Compound  Space group  Case  Method  Remark  Result
oxygen vacancy with incorporated hydrogen near the interface between amorphous Al2O3 and the amorphous InGaZnO4 beneath it  -  6.6 Å deep in a-InGaZnO4, measured from interface 2  HISS  one site in one model; shallow levels aren't counted; the passivant doesn't stay bonded at the defect; includes a wider rearrangement of the stack  most stable defect charge state with the Fermi energy at the amorphous InGaZnO4 valence-band edge 3 e; q(EF = E_CBM), a-InGaZnO4 1 e
amorphous 1:1:4 indium-gallium-zinc oxide  -  Zn atom (bonded to 4 O; to 5 O without the defect; 2.64 Å from the defect) at an O vacancy (charge +2; the missing O was bonded to 1 In, 1 Ga and 2 Zn; nearest metals Ga at 2.0 Å, Zn at 2.1 Å, Zn at 2.6 Å, In at 2.7 Å and Zn at 3.2 Å)  r²SCAN  not checked against measurements; a learned potential made the glass; includes a lasting rearrangement of the glass; without the cell's charged background, about 0.2 eV higher per unit of positive charge; with the core hole its sign may differ  initial-state Zn 1s core-level shift (CLS) from the mean Zn binding energy in the defect-free film 0.10 eV; Zn 1s BE shift (initial state only, same atom, defective minus pristine) 0.28 eV
Mo(110) slab with a single Mg-for-Mo substitution at 4.4 Å depth  -  -  rev-vdW-DF2  this method missed its lab check on pure metals  substitutional energy of Mg at the Mo site (μ_Mg and μ_Mo from the pure solids) 0.75 eV
CH2NH2* → CH2* + NH2* on Si-terminated tetragonal MoSi2(112)  -  -  RPBE//rev-vdW-DF2  not checked against measurements  energy of reaction with all species adsorbed separately -0.76 eV
a-Si:H with 10 at.% H (H12Si108 model)  -  one triplet O2 molecule, most stable location in one simulation box, center-to-nearest-atom distance in undisturbed glass: 2.67 Å, shortest contact: O···H 2.56 Å  r2SCAN on r2SCAN+rVV10 geometries  not checked against measurements; a learned potential made the glass; the search can miss sites where the gas takes an electron or reacts; for the intact gas, which may also react with the glass  dissolution energy (referenced to the free gas, negative if favorable) -0.11 eV
slab model of the orthorhombic Pca21 HfO2 (111) surface (free-standing, 5 cation layers)  -  polar c direction, ε∥ = -1.5% (biaxial), both faces bare  PBEsol on r2SCAN+rVV10 geometries  not checked against measurements  relative energy of the identically strained bulk counterpart (unstrained monoclinic P21/c bulk taken as zero) 80.0 meV per cation; vacuum level difference between the polar faces (positive minus negative) -2.22 eV
gaseous MoF2Cl3  -  name: trichlorodifluoromolybdenum  binary-encounter-Bethe (BEB) theory on Hartree-Fock orbitals with an ωB97M-V threshold  not checked against measurements; its ionization threshold is unsure; Hartree-Fock's electronic state may differ from DFT's  total EI cross section (100 eV) 13.9 Å²; total EI cross section (200 eV) 11.5 Å²; total EI cross section (500 eV) 6.97 Å²; total EI cross section (1000 eV) 4.29 Å²
clean W(110) surface  -  reaction C3H9Si* + H2O → C3H10Si + OH* at a full inhibitor layer of chlorotrimethylsilane (bound by SiMe3Cl → SiC3H9* + Cl*; 2.0 per nm²), 1.48 nm² supercell, gas pressure 10 Pa  transition-state theory on rev-vdW-DF2//r2SCAN+rVV10  r2SCAN+rVV10 missed its lab check on layers' densities and losses; includes a rearrangement of the surface; the products lie above the transition state  Arrhenius activation energy of the surface reaction starting from the adsorbed state at 250 °C 0.22 eV; log10 k_fwd (k_fwd in s⁻¹, adsorbed reactant) at 250 °C 10.5
amorphous 1:2:1 indium-gallium-zinc oxide  -  In atom (neighbours O at 2.14, 2.15, 2.22 and 2.30 Å; nearest metal Zn at 2.96 Å; 2.39 Å from the defect) with the most spin in its sphere at an O vacancy (charge +1; the missing O was bonded to 3 In and 1 Ga; nearest metals In at 2.4 Å, In at 2.4 Å, In at 2.6 Å, Ga at 2.9 Å and Zn at 3.1 Å)  LAK on r2SCAN geometries  not checked against measurements; a learned potential made the glass; it may ionize in a larger cell; the isotropic part lacks core polarization; this form is never the stable one in HSE06  ¹¹⁵In hyperfine tensor average (Axx + Ayy + Azz)/3 5403 MHz; smallest-magnitude principal value of the ¹¹⁵In hyperfine tensor 5348 MHz; second-strongest principal hyperfine coupling to the indium-115 nucleus 5366 MHz; A_max(¹¹⁵In) (hyperfine principal value of largest magnitude) 5494 MHz
two-atom system of uncharged Cl and Sc in free space  -  classical trajectories on the repulsive branch of the lowest potential curve found, Sc impinging on stationary Cl, laboratory impact energy  scalar-relativistic r2SCAN  not checked against measurements  nuclear stopping cross section at 227 eV 378 eV Å²; nuclear stopping cross section at 680 eV 660 eV Å²; nuclear stopping cross section at 2268 eV 1020 eV Å²; nuclear stopping cross section at 6804 eV 1340 eV Å²
densified a-SiO2  -  one CO molecule, energetically preferred site in one glass model, centered 2.85 Å from the nearest atom of the unperturbed network, closest approach C–O at 2.77 Å, guest at rest  r2SCAN+rVV10  the glass is a bond-switching model  guest harm. vib. freq. (highest, glass fixed) 2160 cm^-1; 2nd highest harmonic frequency from the guest-only partial Hessian 230 cm^-1; 3rd highest harmonic vibrational wavenumber of the guest in the rigid glass 130 cm^-1; harmonic vibrational frequency of the guest's 4th highest mode with the glass atoms frozen 120 cm^-1; harmonic vibrational frequency of the guest's 5th highest mode with the glass atoms frozen 100 cm^-1; harmonic vibrational frequency of the guest's 6th highest mode with the glass atoms frozen 70 cm^-1
(111)-oriented CoSi2 with a bare surface ending in the atomic planes Si, Co, Si  -  C atom (in CH3; bonded to 3 H, and to Si of the surface; one of 2 alike) of reacted AlMe3 (split into CH3Al (on Co and Si) and 2 × CH3 (on Si)), surface coverage 0.91 nm⁻²  r2SCAN+rVV10  other products may be lower  d(C–H) 1.09 Å; C(adsorbate)-Si(surface) bond distance 1.89 Å; vertical offset Δz from the highest non-H atom of the pre-adsorption surface 1.9 Å
amorphous Al2O3 surface bearing 7.2 OH groups per nm²  -  HfCl4 adsorbed, supercell area of 1.11 nm²  r2SCAN+rVV10  includes a surface proton's move; one patch of a glass that a learned potential made; the slab has a lower form  adsorption-induced change in cell dipole moment, positive with the positive end outward -0.83 e Å; ZPE correction to the adsorption energy 0.08 eV; harmonic ΔS of adsorption at 250 °C and 1 bar -199 J/(mol K)
reaction [GeCl3(OH)] + Cl⁻ + H⁺ ⇌ [GeCl4] + H2O in aqueous solution  -  -  DLPNO-CCSD(T)/CBS//B3LYP-D4 plus ωB97M-V/SMD solvation with no outer waters and a literature proton hydration energy  not checked against measurements, and ωB97M-V/SMD's mean absolute error on binding constants is 8.1 log units  log Keq at 25 °C 3.1
polar Pca2_1 Hf0.5Zr0.5O2(001) slab between the (110) faces of two tungsten electrodes shorted together  -  8 cation planes thick, ordered alloy, bcc W strained to fit the film, abrupt single-domain model, polarization counted from cubic fluorite, with 1/2 O removed and 1/2 F added for each outermost cation at its top interface  RPBE on r2SCAN+rVV10 geometries  not checked against measurements; such voltages were far off in lab checks, mostly with the wrong sign  top-minus-bottom electron barrier asymmetry at D = 0, expressed as a voltage -0.18 V
Ni(CO)4 adsorbed on the (010) surface of NiSi with mixed Ni/Si termination (lattice parameters b < a < c)  -  -  optB88-vdW//rev-vdW-DF2  the same calculation in rev-vdW-DF2 missed its lab check  adsorption energy, with more negative values meaning stronger binding -1.48 eV; formation energy relative to Ni(s), CH4(g), H2O(g) and H2(g) 6.29 eV
Ru interstitial in a-LaAlO3  -  charge q = +2, EF − E_VBM = Eg/2, mean of the per-cell minimum-energy sites  DD-PBE0 on r2SCAN geometries  not checked against measurements; a learned potential made the glass  E_sol (ref. free Ru atom) -3.32 eV
ordered Si0.5Ge0.5  F-43m, No. 216  struck Ge lattice atom, primary knock-on atom with 4 bonds to Si, initial kinetic energy 17.2 eV, directed along [-0.08 -1 -0.75], 33° from head-on with a bonded neighbor, aimed 0.6 Å wide of the Ge atom 3.9 Å ahead, one 144-atom simulation at 0 K  r2SCAN molecular dynamics  -  time at which the potential energy reaches its maximum 111.1 fs; PKA displacement at the potential energy maximum 2.88 Å; closest approach between any two germanium atoms in the cell 2.02 Å; Ge–Si distance of closest approach in the simulation cell 1.87 Å; closest approach between any two silicon atoms in the cell 2.11 Å
orthorhombic Pca2_1 HfO2 with La and Gd on 3.12% and 3.12% of the cation sites and compensating V_O on 1.56% of the O sites  -  mechanically free, single Hf30LaGdO63 SQS, monodomain, long axis as 1, polarization as 3, sign of P taken from the fluorite reference  r2SCAN+rVV10  -  clamped-ion piezoelectric constant e33 0.58 C/m²; internal-strain part of the piezoelectric stress constant e33 -2.09 C/m²; unrelaxed-ion elastic constant C33 436 GPa
second intermediate in the H2SO4-assisted hydrolysis of the Si–N bond of Si(NHSiH3)2(OH)-NHSiH3 (silicon nitride cluster model) in aqueous solution  -  3 further explicit waters, etchant at 1 mol/L, its parts already together, associative path; at this point: adduct  B3LYP-D4/C-PCM  -  distance between the central Si and the leaving N 1.986 Å
beta-Si3N4  P63/m  Nb on Si's site, in its lowest form at each charge  r²SCAN  the supercell may bias an open shell's anisotropy; not checked against measurements  dE_f/dε for biaxial strain in the (001) plane, tension positive, q = 0 -197 meV/%; lowest slope of formation energy vs. tensile strain among defect orientations, uniaxial stress along [100], charge 0 -109 meV/%; rate of change of the formation energy with uniaxial-stress tensile strain along [100], q = 0, highest value over orientations -10 meV/%
amorphous 4:2:3 indium-gallium-zinc oxide  -  Zn atom (bonded to 5 O at 1.97 to 2.26 Å), defect-free, melt-quenched sample 4  LAK on r2SCAN geometries  such values missed their lab check; a learned potential made the glass  nuclear quadrupole coupling constant C_Q of ⁶⁷Zn 13.8 MHz
two-atom system of uncharged Sc and Te in free space  -  most stable electronic state found, E = 0 for the dissociated atoms  scalar-relativistic ωB97M-V  not checked against measurements  interaction energy at a separation of 2 Å 0.241 eV; interaction energy at a separation of 2.2 Å -2.166 eV
unsupported (112) nanosheet comprising 16 cationic layers of t-ZrO2 (P42/nmc)  -  Miller indices referred to a 3.6 × 3.6 × 5.2 Å cell, clean surface  one-shot HSE06 on r2SCAN+rVV10 orbitals and geometries  not checked against measurements; the k-mesh can miss a band edge  χ (bulk CBM, two-surface average) 1.98 eV
aqueous-phase oxidation of SiH(SiH3)2-SiH3 (a model cluster for silicon) by HO2⁻ at the Si-Si bond  -  3 additional explicit water molecules, 1 M etchant, stepwise oxidation  ωB97M-V/SMD//B3LYP-D4  this method missed its lab check; the change with temperature is unreliable  effective activation Gibbs energy at 80 °C (maximum rise above the lowest preceding minimum, reactants included) 49.8 kJ/mol; log10 of the Eyring rate constant per bond (s⁻¹) at 80 °C and 1 M etchant 5.5
a shorted capacitor of wurtzite Al0.67Sc0.33N (0001) between Mo(110) electrodes  -  8 cation planes thick, ordered alloy with zigzag chains of the rarer cation, bcc Mo strained to fit the film, abrupt single-domain model, with 1 N added for each outermost cation at its top interface, polarized away from the top interface  r2SCAN+rVV10  not checked against measurements; an electrode reconstructed  Δ(E_CBM − EF) at the top interface relative to the stoichiometric termination 1.07 eV
F in place of one Si atom 1.9 Å below the Si-terminated PtSi(011) surface  -  axes b < a < c  BEEF-vdW on rescaled rev-vdW-DF2 geometries  the same calculation in rev-vdW-DF2 missed its lab check on pure metals; metastable, as a structure with a displaced host atom lies over 1 eV lower  ΔE for host + HF(g) → host with F replacing one Si + ½ H2(g) + Si(s) 2.70 eV; segregation energy relative to the equivalent site 5.1 Å below the surface (negative if this site is favored) 0.58 eV
hafnium-doped wurtzite Al0.67Sc0.33N (18.8% of the cation sites) with 6.25% compensating cation vacancies  -  cell and ions relaxed to zero stress, one Al20Sc16Hf9N48 SQS cell, single ferroelectric domain  r²SCAN  the same calculation in r2SCAN+rVV10 missed its lab check  piezo coefficient d33 107.1 pm/V; piezo coefficient d31 -35.4 pm/V; piezo coefficient d15 -0.4 pm/V; effective piezoelectric coefficient d33,f of a clamped film along c 35.69 pm/V
3C-carborundum  -  potassium atom occupying a carbon lattice site (K_{C})  r2SCAN with HSE06 band edges  may be too deep; only probably shallow  (+1/0) CTL above the VBM 2.15 eV; (+1/0) CTL below the CBM 0.07 eV
InGaZnO4 in a low-density amorphous state at 5.53 g/cm³  -  In atom (bonded to 6 O at 2.08 to 2.55 Å), defect-free, melt-quenched sample 1  r2SCAN with semicore states  such values missed their lab check, which had only other elements; a learned potential made the glass  C_Q(¹¹⁵In) -240 MHz
PrAlO3 perovskite  -  R-3c, relaxed at zero stress, pseudocubic axes a ≤ b ≤ c, monodomain, mechanically clamped response at 0 K  r2SCAN+rVV10 with PBEsol's Born charges and ε∞  -  a-axis static dielectric constant 23.2; static permittivity in the b direction 23.2; static k value in the c direction 23.2
amorphous CaMgSi2O6  -  reaction Ca-O + H2O → Ca-OH + H-O of one molecule with one Ca-O bond, at one 2.56 Å bond picked as typical, with the attacked Ca bonded to 7 O, and the leaving O to 1 Si, 1 Mg and 2 Ca at angles of 92°, 93° and 96° to the bond  r2SCAN+rVV10  a learned potential made the glass; other bonds change too; the molecule falls apart with no barrier  ZPVE contribution to the reaction energy ΔEr (w.r.t. the gas-phase reactant and guest-free glass) 0.13 eV